DFT results

* amorphous In-Zn oxide (In:Zn = 1:3), O atom (bonded to 1 In and 3 Zn; 2.51 Å from the defect) at an O vacancy with one H 4.1 Å away (charge -1; as H on metal; the missing O was bonded to 1 In and 3 Zn; the metals nearest to the vacant site are In at 1.4 Å, Zn at 1.8 Å, Zn at 2.1 Å, Zn at 2.7 Å and Zn at 3.3 Å): HSE06 on r2SCAN geometries (remark: such values missed their lab check; a learned potential made the glass; it may ionize in a larger cell; metals trap two of the electrons, and in HSE06 such forms are almost never as stable as charge +1) NQCC C_Q for ¹⁷O -1.25 MHz
* Mn_Al defect at the Σ9 (221)[1-10] symmetric tilt GB in CsCl-type RuAl, 1.25 solutes per nm² of boundary: RPBE (remark: not checked against measurements; the solute's site lies off the boundary plane) E_seg (best site, relative to the matching site in bulk RuAl, negative if bound) 0.02 eV
* a Ge vacancy near the interface of SiO2 on Si0.75Ge0.25(001) strained to Si, 4.7 Å into the Si0.75Ge0.25 from interface 2, at a site bonded to 1 Ge + 3 Si: r2SCAN (remark: one site in one model; a nearby site is lower; a lower state of another sort isn't counted; the same calculation in HSE06 missed its lab check) effective electron correlation energy, U_eff, of the defect in charge state +1 0.33 eV
* amorphous oxide with a metal composition of In:Ga:Zn = 3:1:1, O atom (bonded to 2 In and 2 Zn; 3.10 Å from the defect) at an O vacancy holding two H (charge 0; as two H on metals; the missing O was bonded to 3 In and 1 Zn; nearest metals In at 2.1 Å, In at 2.1 Å, Zn at 2.3 Å, In at 2.5 Å and Zn at 2.9 Å): LAK on r2SCAN geometries (remark: such values missed their lab check; a learned potential made the glass) NQCC C_Q for ¹⁷O -2.42 MHz
* hydrolysis of the Zr–O bond in the ZrO2 cluster model Zr(OH)F2-OZr(OH)3 by H2O in aqueous solution, hydrolytic cleavage in neat water with 3 additional explicit waters: LC-ωPBE-D3(BJ)/SMD//B3LYP-D4 (remark: this method missed its lab check; the metal has fewer neighbors than in many solids, so may react far more easily than its film; the metal may hold too few waters; ωB97M-V's barriers on metals are below measured ones; forms with a further bridge, which can be much lower, were left out) Gibbs free energy of activation ΔG‡ at 25 °C for the greatest climb from the reactants or any previously reached minimum 52.3 kJ mol⁻¹, lg(k/s⁻¹) per bond from Eyring theory in pure H2O at 25 °C 3.6
* amorphous GeS2, reaction S-S + HBr → S-Br + H-S of one molecule with one S-S bond, at one 2.06 Å bond picked as typical, with the attacked S bonded to 1 S and 1 Ge, and the leaving S to 1 S and 1 Ge at an angle of 102° to the bond: PBE0-D3(BJ) on r2SCAN+rVV10 geometries (remark: not checked against measurements; a learned potential made the glass) E(pre-reaction complex) − E(empty glass) − E(free molecule) -0.53 eV
* bare, unpassivated NiSi(010) (space group No. 62, Pnma setting, b shortest), O atom (bonded to S, and to Si of the surface; one of 2 alike) of intact adsorbed SO2, coverage 0.89 × 10¹⁴ cm⁻²: r2SCAN ΔSCF on r2SCAN+rVV10 geometries (remark: not checked against measurements; the thin slab distorts; the surface is metastable, as it has a lower form) ΔBE(O 1s) vs. O bonded to S in SO2(g) (adsorbate-free surface work function Φ added) -3.52 eV, O 1s BE shift, initial-state part (adsorbate-free surface WF added, reference: O bonded to S in gas-phase SO2) -0.08 eV, electronic relaxation part of the work-function-corrected oxygen 1s XPS shift vs. O attached to S in SO2 vapour (Φ of the adsorbate-free surface added) -3.44 eV
* Al(CH3CH(CH2)CH3)Cl2 adsorbed on Al/Cu-terminated η2-CuAl(001) (axes b < c < a): rev-vdW-DF2 (remark: this method missed its lab check) adsorption energy E_ads (negative = bound) -2.23 eV, formation energy (reference phases: Al(s), CH4(g), HCl(g), H2(g)) -1.84 eV
* amorphous indium gallium oxide with an atomic In:Ga ratio of 2:1, O atom (bonded to 3 In; 3.15 Å from the defect) at an O vacancy holding one H (charge -1; as H on metal; the missing O was bonded to 2 In and 1 Ga; nearest metals Ga at 1.9 Å, In at 2.1 Å, In at 2.3 Å, In at 3.2 Å and Ga at 3.3 Å): r2SCAN (remark: not checked against measurements; a learned potential made the glass; metals trap two of the electrons, and in HSE06 such forms are almost never as stable as charge +1; without the cell's charged background, about 0.2 eV higher per unit of positive charge; with the core hole its sign may differ) initial-state ΔBE(O 1s) vs. the O mean in the defect-free film 0.01 eV, initial-state O 1s core-level shift (CLS) from the same atom's binding energy in the pristine structure 0.04 eV
* h-BN, nearest-neighbor V_B–N_B pair, at the measured lattice, charge 0, Cs symmetry, local vibrational mode: the only one, mainly a stretch of N-N: r2SCAN (remark: may lie within the host's longitudinal optical band) fractional contribution of the defect's nitrogen atom to the kinetic energy of the mode 0.41, normalised kinetic energy distribution (KED) weight in the mode for a neighbouring N atom 1.24 Å away from the defect's N 0.30, normalised kinetic energy distribution (KED) weight in the mode for a neighbouring N atom 1.40 Å away from the defect's N 0.04, angle between the c axis and the displacement of the defect N atom 90 deg
* amorphous indium gallium oxide with an atomic In:Ga ratio of 1:1, hydroxyl's O at interstitial H (charge +1): LAK with a full core hole on r2SCAN geometries (remark: such values missed their lab check; a learned potential made the glass; some sites include a lasting rearrangement of the glass) O K-edge XAS onset energy averaged over the 5 sites coordinated by 3 In (at a cross section of 0.25 Mb, broadened by 1 eV, aligned to the experimental ZnO peak) 533.43 eV, mean O K-edge onset energy of the 9 sites coordinated by 1 In and 1 Ga (at a cross section of 0.25 Mb, 1 eV broadening, aligned to the experimental ZnO peak) 533.23 eV, O K-edge XAS centroid (528–548 eV, 1 eV broadening, calibrated to the measured ZnO peak, averaged over 32 sites) 539.52 eV, centre of gravity of the oxygen K-edge X-ray absorption from 528 to 548 eV, with 1 eV broadening and the energy scale set by the measured ZnO peak, smallest of 32 site values 538.66 eV, center of gravity of the O K-edge absorption spectrum between 528 and 548 eV (broadened by 1 eV, calibrated against the measured peak of ZnO, highest of 32 sites) 540.05 eV, site-to-site scatter of the normalized first moment of the O K-edge absorption spectrum (1σ, 32 sites) 0.32 eV
* ferroelectric LiNbO3 (R3c, rhombohedral), point defect Ar_i, atoms exchanged with reservoirs of the pure elements: rev-vdW-DF2 with HSE06 band edges (remark: a lower state may be missing; the guest may have taken a host atom's site; not checked against measurements) defect formation enthalpy with the Fermi energy at midgap 4.38 eV, lowest-formation-energy charge state at midgap 0.00 e